DFT results

compound	space group	system	functional	remark	work function Φ [eV]
CaNiSi2	P63/mmc	(11-20) surface, 9.6 Å film	DFT-r2SCAN	-	3.97
delta-Ni$_{2}$Al$_{3}$ (11$\bar{2}$0) surface	-	8.0 Å film	mTASK	doubtful	4.54
tetragonal Y$_{4}$SiAs$_{2}$Se (1 0 0) surface	I$\bar{4}$m2	14.3 Å film	DFT-r2SCAN	-	3.85
hexagonal Al$_{3}$Cu$_{2}$PtZr$_{3}$ (10$\bar{1}$0) surface	P$\bar{6}$2m	17.0 Å film	DFT-r2SCAN	-	3.26
tetragonal SnAg$_{8}$ (0 0 1) surface	I4/mmm	4.1 Å film	DFT (LDA)	doubtful	4.67
tetragonal IrNbSr (1 0 0) surface	P4/nmm	11.3 Å film	DFT-HSE06	-	3.19
tetragonal BiIn$_{3}$Ba (1 0 0) surface	I4mm	7.3 Å film	DFT-PBEsol	doubtful: the cells may differ in a second way, such as a distortion that only some of them made, so their differences needn't come from the stated change	3.61
Y3ZnGa3Ge2	P-62m	(10-10) surface, 18.3 Å film	WC	-	3.06
tetragonal Ni$_{4}$Co (1 0 0) surface	I4/m	8.2 Å film	HISS	doubtful: the cells may be in different spin or electronic states, so their differences needn't come from the stated change	3.99
hexagonal Mo$_{2}$NbTiN$_{4}$ (11$\bar{2}$0) surface	P$\bar{6}$m2	7.1 Å film	DFT-PBEsol	-	3.85
tetragonal AlPt$_{2}$Ti (1 1 0) surface	P4/mmm	4.0 Å film	DFT-r2SCAN	-	4.56
tetragonal Cu$_{2}$Pd (0 0 1) surface	I4/mmm	4.5 Å film	DFT-HSE06	doubtful	4.40